compound, symmetry, case, experiment, theory, remark, result
Pt4SiGe3, Pm, -, -, r²SCAN, -, DOS near E_F (about ±0.2 eV) 0.239 states/eV per atom
zirconium mononitride (ZrN), #194, constrained to the TaN lattice, "unstrained ZrN (Fm-3m): shear modulus = 160 GPa; unstrained ZrN (fcc, Fm-3m): Young's modulus = 510 GPa", r²SCAN, -, DOS near E_F (about ±0.2 eV) 0.437 states/eV per atom; average electron speed at the Fermi level 5.601 10⁵ m/s; isotropic shear modulus μ (Hill approximation) 163.9 GPa; Young's modulus E in the Hill approximation 433.7 GPa; elastic stiffness constant C11 628.5 GPa; elastic stiffness constant C12 294.1 GPa
YHf₂Ta, #25, -1.6% (001) biaxial strain, -, GGA-PBE, -, DOS near E_F (about ±0.2 eV) 1.025 states/eV per atom; strain energy 6.895 meV/atom; average in-plane stress (tensile positive) -2.925 GPa
AlB2-type hafnium diboride, #191, uniaxial strain ε = +0.8% along [0001], -, r²SCAN, -, DOS near E_F (about ±0.2 eV) 0.096 states/eV per atom; strain energy 0.811 meV/atom; uniaxial stress (tension positive) 3.427 GPa
WC-type niobium mononitride, #187, -1.2% (10-10) biaxial strain, -, GGA-PBE, -, DOS near E_F (about ±0.2 eV) 0.120 states/eV per atom
VPBr, -, freestanding sheet, -, GGA-PBEsol, -, DOS near E_F (about ±0.2 eV) 0.910 states/eV per atom; spin polarization near the Fermi level -21.78 %; max. atomic spin moment m_s 0.198 Bohr magnetons
TaCo, #221, -, -, r²SCAN, not the ground state, DOS near E_F (about ±0.2 eV) 0.306 states/eV per atom; average electron speed at the Fermi level 4.735 10⁵ m/s; spin polarization near the Fermi level 36.49 %; isotropic shear modulus μ (Hill approximation) 98.97 GPa; Young's modulus E in the Hill approximation 258.2 GPa; elastic stiffness constant C11 338.4 GPa
AuAgCd₂, #225, -, -, GGA-PBE, -, DOS near E_F (about ±0.2 eV) 0.258 states/eV per atom; average electron speed at the Fermi level 14.32 10⁵ m/s
ordered Sn₀.₁Si₀.₄Ge₀.₅, #160, -, -, GGA-PBEsol, -, DOS near E_F (about ±0.2 eV) 0.072 states/eV per atom
Ni₈CN, #225, -, -, r²SCAN, -, DOS near E_F (about ±0.2 eV) 1.322 states/eV per atom; spin polarization near the Fermi level -69.80 %; max. atomic spin moment m_s 0.823 Bohr magnetons
IrNiGeSi, #26, "-1.5% uniaxial deformation along [010], cell otherwise fixed", -, BLYP, -, DOS near E_F (about ±0.2 eV) 0.340 states/eV per atom
Ti2WMoSi4, Pmm2, "+3% biaxial strain in the (001) plane, other dimensions held", -, r²SCAN, -, DOS near E_F (about ±0.2 eV) 0.394 states/eV per atom
Al, Fm-3m, -, "shear modulus = 26 GPa (typical value), Young's modulus = 70 GPa (fcc), Poisson's ratio = 0.34 (bulk), longitudinal speed of sound = 6.38 km/s", r²SCAN, -, DOS near E_F (about ±0.2 eV) 0.361 states/eV per atom; average electron speed at the Fermi level 15.25 10⁵ m/s; isotropic shear modulus μ (Hill approximation) 47.25 GPa; Young's modulus E in the Hill approximation 121.6 GPa; isotropic Poisson ratio (VRH) 0.287; polycrystalline longitudinal elastic wave velocity v_l 7.466 km s⁻¹
nickel(II) telluride (NiTe), -, freestanding sheet, -, RPBE, -, DOS near E_F (about ±0.2 eV) 0.924 states/eV per atom
CoPtPdRu, Pmmm, on the lattice of CoPtPdNi, -, GGA-PBE, -, DOS near E_F (about ±0.2 eV) 1.597 states/eV per atom; average electron speed at the Fermi level 3.012 10⁵ m/s; spin polarization near the Fermi level -13.66 %; max. atomic spin moment m_s 1.614 Bohr magnetons
AuCdSn₂, #164, +1.5% (10-10) biaxial strain, -, r²SCAN, -, DOS near E_F (about ±0.2 eV) 0.345 states/eV per atom
Ge2Au2Te5, P-3m1, -, -, LDA (VWN), doubtful, DOS near E_F (about ±0.2 eV) 0.435 states/eV per atom
Ni₇Au, #225, constrained to the CuNi₇ lattice, -, revPBE, -, DOS near E_F (about ±0.2 eV) 1.528 states/eV per atom; spin polarization near the Fermi level -79.69 %; max. atomic spin moment m_s 0.685 Bohr magnetons
PdNi₃Ge₄, #6, uniaxial strain ε = -2.4% along [100], -, AM05, -, DOS near E_F (about ±0.2 eV) 0.344 states/eV per atom
MnGe₃SSe₃, #6, -, -, rev-vdW-DF2, doubtful, DOS near E_F (about ±0.2 eV) 0.057 states/eV per atom; spin polarization near the Fermi level 21.75 %
D019 Ti3Sn, P63/mmc, at 12 GPa, -, WC, -, DOS near E_F (about ±0.2 eV) 0.954 states/eV per atom
tungsten mononitride (WN), #186, -, -, GGA-PBE, -, DOS near E_F (about ±0.2 eV) 0.700 states/eV per atom; average electron speed at the Fermi level 3.854 10⁵ m/s
GeVN₂F₂, #6, -, -, GGA-PBEsol, -, DOS near E_F (about ±0.2 eV) 0.325 states/eV per atom; spin polarization near the Fermi level 83.78 %; max. atomic spin moment m_s 0.740 Bohr magnetons
η2-AlCu, C2/m, -, -, GGA-PBE, -, DOS near E_F (about ±0.2 eV) 0.215 states/eV per atom
RuCoNiSi₆, #44, P = 4 GPa, -, GGA-PBE, -, DOS near E_F (about ±0.2 eV) 0.331 states/eV per atom
ordered Ge₁.₅Si₀.₅C, #156, P = 3 GPa, -, GGA-PBEsol, -, DOS near E_F (about ±0.2 eV) 0.319 states/eV per atom
WTiO₄, #65, "under biaxial strain of +2% in the (010) plane, other dimensions fixed", -, r²SCAN, -, DOS near E_F (about ±0.2 eV) 0.683 states/eV per atom
Ti3C2, R3m, +3% biaxial strain in the (0001) plane, -, GGA-PBE, -, DOS near E_F (about ±0.2 eV) 0.454 states/eV per atom; strain energy 27.18 meV/atom; average in-plane stress (tensile positive) 11.56 GPa
Ir₇Ni, #12, -, -, GGA-PBE, -, DOS near E_F (about ±0.2 eV) 1.080 states/eV per atom
CsCl-type NiZr, -, -, -, GGA-PBEsol, -, DOS near E_F (about ±0.2 eV) 1.117 states/eV per atom; average electron speed at the Fermi level 4.487 10⁵ m/s
VNbO4, I-4m2, -0.5% biaxial strain in the (001) plane, -, GGA-PBE, -, DOS near E_F (about ±0.2 eV) 0.502 states/eV per atom; spin polarization near the Fermi level 88.80 %; max. atomic spin moment m_s 1.643 Bohr magnetons
Pt2SSe3, P3m1, -1.2% uniaxial strain along [11-20], -, r²SCAN, doubtful, DOS near E_F (about ±0.2 eV) 0.149 states/eV per atom